Calculated properties

monoclinic Cs5NpS6 (#12) by r2SCAN+rVV10 => electron occupation of the 5p subshell per cesium atom 5.9, DOS-weighted average of E − E_VBM over occupied Cs 5p states -7.96 eV, electron occupation of the 6d subshell per neptunium atom 3.0, electron occupation of the 5f subshell per neptunium atom 3.9, DOS-weighted average of E − E_VBM over occupied Np 5f states -1.11 eV, electron occupation of the 3p subshell per sulfur atom 4.7